AuSCl [P2₁/c, no. 14] by r2SCAN+D4 => enthalpy of formation -0.26 eV/atom
Be9N [R-3m] by DFT (r2SCAN) => cell volume per atom 8.5 Å³ per atom
Cd₃Se₂Br₂ [P4̄m2, no. 115] by r2SCAN+rVV10 => enthalpy of formation -0.82 eV/atom
MoAsTeSe [P-3m1] by r2SCAN+D4 => electron DOS mass 3.27 m0, minimum CB to CB+1 separation ΔE_min around the CBM 0.00 eV, smallest principal value of the conduction-band effective mass tensor 0.64 m0, splitting between the lowest and next conduction bands at the conduction band minimum 0.00 eV, density of states effective mass of holes mdh 1.56 m0, closest approach in energy of the top valence band to the next lower band around the VBM 0.45 eV
ordered YThSb₀.₅As₁.₅ [R3̄m, no. 166] by DFT (r2SCAN) => magnetization M 0.00 μB per atom
CsAlSi [P63/mmc] by r2SCAN+rVV10 => enthalpy of formation -0.08 eV/atom
TaSe₂Br₂ [C2/m, no. 12] by HSE06+D3 => enthalpy of formation -0.81 eV/atom
KScS₂ [R3̄m, no. 166] by DFT (r2SCAN) => static dielectric constant 13.1
shandite-type Pd₃Pb₂Se₂ by DFT (r2SCAN) => enthalpy of formation -0.46 eV/atom
SrPtP [P213] by DFT (r2SCAN) => cell volume per atom 21.8 Å³ per atom
SnBrCl [Pnma, no. 62] by r2SCAN+rVV10 => enthalpy of formation -1.01 eV/atom
alpha-lead tetrafluorostannate [P4/nmm, no. 129] by hybrid DFT (HSE06) => computed Eg (direct) 4.46 eV [lab value: PbSnF4 (fluorite, Fm-3m): band gap 3.5 eV (quenched to room temperature)]
ScPS4 [C2/m] by r2SCAN+D4 => cell volume per atom 22.8 Å³ per atom
Ba₂PtCu [P6₃/mmc, no. 194] by DFT-PBEsol => cell volume per atom 34.9 Å³ per atom
Pb₂(PF₆)F₃ [P321, no. 150] by r2SCAN+rVV10 => computed band-gap energy 6.02 eV
HoCuSnCl6 [R3] by DFT (r2SCAN) => ε∞ 3.69, lowest optical phonon frequency ω_opt(Γ) 46 cm⁻¹, maximum zone-center phonon frequency with LO-TO splitting 290 cm⁻¹, mean polar phonon frequency 78 cm⁻¹